Computed values

PBEsol ΔSCF on r2SCAN+rVV10 geometries run on clean surface of Al2O3 in the amorphous phase, surface Al atom (bonded to 3 O, and to O of the adsorbate; 0.2 Å below the adsorbate-free surface's top heavy atom) beside adsorbed atomic O, at a coverage of 0.90/nm² (remark: one small patch, and a learned potential made the glass) finished: binding energy offset of the aluminum 2p3/2 photoemission peak from the substrate's own peak = -0.11 eV